Computed values

[DFT-HSE06] CuHg2AlSe4 in I-42m: formation energy = -0.6 eV/atom
[MACE-MPA-0 (machine-learned potential)] Ba3Sr3B2P2O6 in P-6m2: formation energy = -2.4 eV/atom
[DFT-r2SCAN] HfIr2In in P4/mmm: formation energy = -0.7 eV/atom
[r2SCAN+rVV10+SOC] MgHg4SSe4 in R3m (remark: doubtful: it includes the strain energy of another functional's geometry): formation energy = -0.5 eV/atom
[DFT-r2SCAN] chalcopyrite copper gallium sulfide: formation energy = -0.7 eV/atom
[PET-OMAD-S (machine-learned potential)] TaNb3PN3 in Cm: formation energy = -1.1 eV/atom
[PET-OMAD-S (machine-learned potential)] SnSi6C7 in I-4m2: formation energy = -0.1 eV/atom
[vdW-DF-cx] Pd3Pt5In4 in P-1 (remark: doubtful: it includes the strain energy of another functional's geometry): formation energy = -0.4 eV/atom
[DFT-r2SCAN] Li2Nb2Se3S in P3m1: formation energy = -1.3 eV/atom
[mBEEF] Sc2HfRu3Si3 in Amm2: formation energy = -0.9 eV/atom
[DFT-PBEsol] CuPt4 in I4/m: formation energy = -0.1 eV/atom
[vdW-DF2] NbRu in Pmmn (remark: doubtful: it includes the strain energy of another functional's geometry): formation energy = 0.1 eV/atom
[WC] Ge3Si11 in R3m (remark: doubtful: it includes the strain energy of another functional's geometry): formation energy = 0.0 eV/atom
[DFT-PBEsol] InFeBr6 in P-1: formation energy = -0.7 eV/atom
[SevenNet-l3i5 (machine-learned potential)] Sc3HfGa2C2 in P3m1: formation energy = -0.6 eV/atom
[BEEF-vdW] V2Ni3 in I4/mmm: formation energy = -0.2 eV/atom